Calculated properties

Compound & Symmetry & System & Method & Remark & Result \\
\hline
monoclinic Li$_2$SO$_4$ & - & -0.75% uniaxial strain along [010] & MACE-MPA-0 (machine-learned potential) & - & energy relative to the unstrained cell 0.128 meV/atom; uniaxial stress, positive in tension -0.443 GPa \\
ordered Ba$_{0.5}$Sr$_{0.5}$TiO$_3$ & Amm2 & -1% uniaxial strain along [100] & rigid-ion Morse (force field) & doubtful & energy relative to the unstrained cell 0.556 meV/atom; uniaxial stress, positive in tension -1.498 GPa \\
YTlOSe & Pmm2 & -0.8% biaxial strain in the (010) plane & PET-MAD-S 1.6 (machine-learned potential) & doubtful: it relaxed to a cell whose proportions differ from the given one's by over 8% & energy relative to the unstrained cell 0.442 meV/atom; mean in-plane stress, positive in tension -0.361 GPa \\
ordered Ge$_{0.5}$Si$_{0.5}$O$_2$ & Cmmm & -3% biaxial strain in the (001) plane & WC & - & energy relative to the unstrained cell 25.30 meV/atom; mean in-plane stress, positive in tension -16.11 GPa \\
Li$_3$Bi & P6$_3$/mmc & +1.6% uniaxial strain along [11-20] & PBEsol & - & energy relative to the unstrained cell 0.830 meV/atom; uniaxial stress, positive in tension 0.995 GPa \\
In$_2$AlN$_3$ & P$\bar{3}$m1 & -2.4% uniaxial strain along [11-20] & MACE-MPA-0 (machine-learned potential) & - & energy relative to the unstrained cell 5.348 meV/atom; uniaxial stress, positive in tension -6.350 GPa \\
NiAs-type SnCu & P6$_3$/mmc & -1.5% uniaxial strain along [0001] & LDA & doubtful & energy relative to the unstrained cell 1.760 meV/atom \\
Hf$_2$TiSe$_4$Te$_2$ & P3m1 & +2.4% biaxial strain in the (0001) plane & r2SCAN+D3(BJ) & - & energy relative to the unstrained cell 10.88 meV/atom; mean in-plane stress, positive in tension 2.733 GPa \\